DFT results

1. a-InGaZnO$_{4}$, O atom (neighbours Ga at 1.85 Å (which has 4 O), Ga at 1.95 Å (5 O), Ga at 2.14 Å (6 O), In at 2.17 Å (6 O)), quenched sample no. 5, free of defects, convolved with a 1 eV broadening function, energies calibrated on the observed peak of ZnO: LAK with a full core hole on r²SCAN geometries (remark: such values missed their lab check; a learned potential made the glass) onset of the O K-edge absorption (where the cross-section reaches 0.25 Mb) 532.94 eV, centroid of the O K-edge absorption (over 528 to 548 eV) 539.02 eV, peak energy of the O K-edge absorption (1st of 3 peaks) 534.5 eV, peak energy of the O K-edge absorption (2nd of 3 peaks) 536.1 eV, peak energy of the O K-edge absorption (3rd of 3 peaks) 538.9 eV